DFT results

Task: estimate the PBEsol ΔSCF on r2SCAN+rVV10 geometries result for a surface C atom (bonded to 3 H, and to C of the adsorbate; 0.4 Å above the adsorbate-free surface's top heavy atom) beside reacted HCOOH (turned into C2H5O2 (with CH3 from the slab, on Si)) on amorphous SiO2 with 2.1 OSiMe3 and 2.1 OH per nm² (coverage 0.69 per nm²) (remark: its lab check passed, but had no case like this; one small patch, and a learned potential made the glass; the surface is metastable, as it has a lower form; other products may be lower).
Answer: C 1s XPS binding energy referred to the vacuum level of the surface before adsorption and calibrated to a single measured peak 289.65 eV

Q: What does r2SCAN ΔSCF on r2SCAN+rVV10 geometries give for a C atom (in C8H10ORu; bonded to H, 2 C and Ru; one of 5 alike) of reacted RuCpEt(CO)2 (split into C8H10ORu (on Ru) and CO (on Ru)) on bare (0001)-oriented ruthenium surface (areal coverage of 0.99 per square nanometer) (remark: its lab check passed, but had no case like this; other products may be lower; a charge-transfer final state, so the main line may lie higher)?
A: The C 1s binding energy (referenced to the Fermi level, calibrated to one measured line) is 284.74 eV.

Q: What does r2SCAN ΔSCF on r2SCAN+rVV10 geometries give for a C atom (bonded to 3 H and Al, and to Hf of the surface) of intact adsorbed AlMe2(OiPr) on hydroxyl-covered monoclinic HfO2(-111) with OH densities of 2.3 nm⁻² (terminal) and 2.3 nm⁻² (bridging) (areal coverage of 0.76 per square nanometer) (remark: its lab check passed, but had no case like this)?
A: The C 1s XPS binding energy referred to the vacuum level of the surface before adsorption and calibrated to a single measured peak is 288.12 eV.

Q: What does RPBE ΔSCF on r2SCAN+rVV10 geometries give for a C atom (bonded to H, 2 C and Mg; C-C 1.42 Å, C-Mg 2.32 Å; one of 4 alike) of gaseous bis(ethylcyclopentadienyl)magnesium (Mg(EtCp)2) (molecule in vacuo) (remark: its lab check passed, but lacked some of these elements)?
A: The C 1s BE (vs. E_vac, one-point calibration to experiment) is 289.55 eV and the ΔEB(C 1s) relative to C bound to 4 H in CH4(g) is -1.29 eV.

Q: What does PBEsol ΔSCF on r2SCAN+rVV10 geometries give for a C atom (bonded to 2 H, N and C; one of 2 alike) of intact adsorbed SiH3(NEt2) on amorphous Al2O3 with 7.2 OH groups/nm² (areal coverage of 0.90 per square nanometer) (remark: its lab check passed, but had no case like this; one small patch, and a learned potential made the glass; the surface is metastable, as it has a lower form)?
A: The C 1s XPS binding energy referred to the vacuum level of the surface before adsorption and calibrated to a single measured peak is 291.10 eV.

Task: estimate the r2SCAN ΔSCF on r2SCAN+rVV10 geometries result for a C atom (bonded to 3 H and C) of intact adsorbed acetic acid on p(2×1)-O/Mo(110) (0.5 ML, threefold hollow) (areal coverage of 0.89 per square nanometer).
Answer: C 1s binding energy (referenced to the Fermi level, calibrated to one measured line) 285.90 eV

Q: What does r2SCAN ΔSCF on r2SCAN+rVV10 geometries give for a C atom (bonded to O and Co; one of 3 alike) of gaseous tricarbonyl(nitrosyl)cobalt (Co(CO)3(NO)) (molecule in vacuo)?
A: The C 1s BE (vs. E_vac, one-point calibration to experiment) is 293.87 eV, the ΔEB(C 1s) relative to C bound to 4 H in CH4(g) is 3.03 eV, the initial-state term of ΔEB(C 1s) relative to C attached to 4 H in CH4 gas is 4.18 eV and the C 1s core-level shift minus its initial-state part, relative to C bonded to 4 H in gas-phase CH4 is -1.15 eV.

Task: estimate the PBEsol ΔSCF on r2SCAN+rVV10 geometries result for a C atom (bonded to H and 2 O) of intact adsorbed HCOOH on clean TiN(100) (areal coverage of 0.86 per square nanometer) (remark: its lab check passed, but had no case like this; at best metastable, as a reacted form is lower).
Answer: C 1s binding energy (referenced to the Fermi level, calibrated to one measured line) 287.44 eV

Q: What does r2SCAN ΔSCF on r2SCAN+rVV10 geometries give for a C atom (in C5H5; bonded to H and 2 C, and to Ir of the surface; C-C 1.49 Å, C-surface Ir 2.11 Å) of the adsorbed product of the step RuCp2 → Ru(C5H5)* + C5H5* on bare Ir(111) (coverage 0.98 per nm²) (remark: its lab check passed, but had no case like this; the product may have lower forms)?
A: The C 1s binding energy (referenced to the Fermi level, calibrated to one measured line) is 283.91 eV.

Q: What does HSE06 ΔSCF on r2SCAN+rVV10 geometries give for a C atom (in C6H10; bonded to 2 H and 2 C; one of 2 alike) of reacted 3-hexyne (turned into C6H10Cl (with Cl from the slab, on Si)) on Si(100)-(2×1), with one Cl on each dimer atom (coverage 0.85 per nm²) (remark: other products may be lower)?
A: The C 1s XPS binding energy referred to the vacuum level of the surface before adsorption and calibrated to a single measured peak is 290.10 eV.

Task: estimate the r2SCAN ΔSCF on r2SCAN+rVV10 geometries result for a C atom (in C2H6In; bonded to 3 H and In; one of 2 alike) of reacted InMe3 (split into C2H6In (on N) and CH3 (on Si)) on amorphous Si3N4 with 4.3 NH2 and 4.3 NH per nm² (coverage 0.86 per nm²) (remark: its lab check passed, but had no case like this; one small patch, and a learned potential made the glass; the surface is metastable, as it has a lower form; other products may be lower).
Answer: C 1s XPS binding energy referred to the vacuum level of the surface before adsorption and calibrated to a single measured peak 288.02 eV

Task: estimate the HSE06 ΔSCF on r2SCAN+rVV10 geometries result for a C atom (in C2H3O2; bonded to 3 H and C) of reacted acetic acid (split into C2H3O2 (on Mg) and H (on O)) on clean MgO(100) (areal coverage of 0.71 per square nanometer) (remark: other products may be lower).
Answer: C 1s XPS binding energy referred to the vacuum level of the surface before adsorption and calibrated to a single measured peak 289.87 eV

Q: What does PBEsol ΔSCF on r2SCAN+rVV10 geometries give for a C atom (bonded to 2 H, O and C) of gaseous ethanol (EtOH) (isolated molecule)?
A: The C 1s BE (vs. E_vac, one-point calibration to experiment) is 292.36 eV and the ΔEB(C 1s) relative to C bound to 4 H in CH4(g) is 1.52 eV.

Q: What does r2SCAN ΔSCF on r2SCAN+rVV10 geometries give for a C atom (in C4F4; bonded to 2 C, and to Ni and Al of the surface) of reacted hexafluorobutadiene (split into 2 × F (on Al) and C4F4 (on Al and Ni)) on bare NiAl(110) (coverage 1.08 per nm²) (remark: its lab check passed, but had no case like this; other products may be lower)?
A: The C 1s binding energy (referenced to the Fermi level, calibrated to one measured line) is 284.16 eV.